Calculations on Ta2Fe3Al (space group P63/mmc, hexagonal) with r²SCAN yield a ρ of 11.27 g/cm³, a formation energy with respect to competing phases of -17 meV atom⁻¹, a cohesion energy of 5.82 eV/atom and a D(EF) of 0.53 per eV per atom. Calculations on NaHF(BF4) (space group P-1, triclinic) with r²SCAN yield a volume per atom of 10.7 Å³ per atom. Calculations on NaMg2TlBi2 (space group P4mm, tetragonal) with HSE06 yield a calculated VBM–CBM gap of 0.46 eV. Calculations on Ba2CeTa2N6 (space group I4/mmm) with r2SCAN+rVV10 yield a calculated VBM–CBM gap of 1.13 eV.